First-principles data

When Sr on Si's site in β-Si3N4 in P63/m (charge -2, Sr relaxed off the site, like an interstitial beside a vacancy, no free-carrier scattering, 1e20 defects/cm³, averaged over directions) is calculated with HSE06 (partly with r²SCAN force constants) + T-matrix and Boltzmann transport (remark: the same calculation in r2SCAN missed its lab check on dopants that give free carriers; this method makes the pure crystal's conductivity far too high), the lattice thermal conductivity at 300 K (with only the defect's mass change) is 106 W/(m K).